Simulation summary

We ran r²SCAN on a (110)-oriented surface of MgSnN2 (magnesium tin nitride) (I-42d, #122) (d_slab = 5.1 Å) and found that its ionization energy is 4.99 eV.